{"formula": "GaAlO₃ (gallium aluminum oxide)", "sg": "#33", "xc": "r2SCAN", "vibrational contribution to the free energy at 50 K [meV per atom]": 82, "vibrational contribution to the free energy at 100 K [meV per atom]": 81, "vibrational contribution to the free energy at 200 K [meV per atom]": 76, "vibrational contribution to the free energy at 298 K [meV per atom]": 64, "vibrational contribution to the free energy at 600 K [meV per atom]": -5, "vibrational contribution to the free energy at 1000 K [meV per atom]": -149}
{"formula": "SrZnAsO", "sg": "#164", "case": "at 300 K", "xc": "r2SCAN", "phonon frequency below which 50% of the heat is carried for a grain size of 100 nm [cm⁻¹]": 74, "phonon frequency below which 90% of the heat is carried for a grain size of 100 nm [cm⁻¹]": 156}
{"formula": "AsS₂", "sg": "#5", "case": "at 300 K", "xc": "r2SCAN+rVV10", "phonon frequency below which 50% of the heat is carried for a grain size of 100 nm [cm⁻¹]": 47, "phonon frequency below which 90% of the heat is carried for a grain size of 100 nm [cm⁻¹]": 146}
{"formula": "CaMn(SeO₄)₂", "sg": "#119", "case": "at 300 K", "xc": "r2SCAN+U", "frequency ω at which the normalized cumulative κL reaches 50% [cm⁻¹]": 69, "frequency ω at which the normalized cumulative κL reaches 90% [cm⁻¹]": 297}
{"formula": "SrZr₃O₄F₆", "sg": "#225", "case": "at 300 K", "xc": "r2SCAN", "κ_lat [W/(m·K)]": 3.2, "isotopically pure lattice thermal conductivity [W/(m·K)]": 3.2, "lattice thermal conductivity including grain-boundary scattering (100 nm grains) [W/(m·K)]": 2.7, "thermal diffusivity α (lattice only) [mm²/s]": 1.1, "CV/V [MJ/(m³ K)]": 2.85, "heat-capacity-weighted anharmonic linewidth-to-frequency ratio in percent": 2.2}
{"formula": "SrFe₂(P₂O₇)₂", "sg": "#2", "case": "at 600 K", "xc": "r2SCAN+U", "frequency ω at which the normalized cumulative κL reaches 50% [cm⁻¹]": 85, "frequency ω at which the normalized cumulative κL reaches 90% [cm⁻¹]": 378}
{"formula": "Zn₂GaAsO₆", "sg": "#15", "xc": "r2SCAN", "electronic dielectric constant": 3.94, "ionic dielectric constant": 7.99, "refractive index": 1.98, "birefringence δ": 0.068, "below-bandgap Fresnel reflectance": 0.109, "electronic polarizability αe [Å³ per formula unit]": 12.4}
{"formula": "LiC₅H₃O₄N₂·H₂O", "sg": "#1", "xc": "r2SCAN+rVV10 and r2SCAN", "electron Fröhlich parameter αe": 3.70, "polaron binding energy E_pol (electron) [meV]": 309, "Fröhlich α (holes)": 5.31, "⟨ħω_LO⟩ [meV]": 81}
{"formula": "MnPS₃", "sg": "#12", "case": "at 300 K", "xc": "r2SCAN+rVV10", "median group velocity of heat-carrying phonons along the direction of lowest thermal conductivity [km/s]": 2.1, "median relaxation time τ of the heat carriers in the most thermally resistive direction [ps]": 57}
{"formula": "La₃AgSnS₇ (lanthanum silver tin sulfide)", "sg": "#173", "xc": "r2SCAN", "remark": "signs depend on the cell's orientation", "lattice contribution to the linear electro-optic coefficient r13 [pm/V]": 1.14, "lattice contribution to the linear electro-optic coefficient r51 [pm/V]": 0.07, "lattice contribution to the linear electro-optic coefficient r33 [pm/V]": -0.77, "lattice contribution to the linear electro-optic coefficient r41 [pm/V]": 0.08}
{"formula": "MgPSeS₂", "sg": "#12", "case": "at 300 K", "xc": "r2SCAN+rVV10", "v_median of heat carriers along the axis of largest κ [km/s]": 2.7, "median lifetime of phonons carrying heat along the best-conducting direction [ps]": 17}
{"formula": "AgBi₄S₇ (silver bismuth sulfide)", "sg": "#8", "xc": "r2SCAN+rVV10", "Ag–S nearest-neighbor distance [Å]": 2.43, "Bi–S nearest-neighbor distance [Å]": 2.62}